First-principles data

At the GGA-PBEsol level, Ti-alloyed polar Pca2₁ HfO2 with Ti on 12.5% of cation sites (fully relaxed, single Hf28Ti4O64 SQS) (remark: not checked against measurements) shows a lattice parameter a of 5.208 Å, a b-axis length of 4.977 Å and a cell parameter c of 5.014 Å. According to r²SCAN, LaNiSn2 (space group Cmcm, No. 63) (setting with a shortest and b longest) has a lattice parameter a of 4.529 Å, a b-axis length of 18.286 Å and a cell parameter along the c axis of 4.553 Å. According to HSE, polar orthorhombic (Pca21) Hf0.5Zr0.5O2 with Co on 9.38% of the cation sites and compensating vacancies on 4.69% of the O sites (stress-free, one quasi-random Zr15Hf14Co3O61 cell) (remark: not checked against measurements) has a lattice parameter a of 5.212 Å, a b-axis length of 5.050 Å and a cell parameter c of 5.076 Å. At the GGA-PBEsol level, AlN:Sc (45.8 cat%), layered hexagonal structure with the layers fixed flat (fully relaxed, single Al26Sc22N48 SQS) shows a lattice parameter a of 3.484 Å and a cell parameter c of 4.310 Å.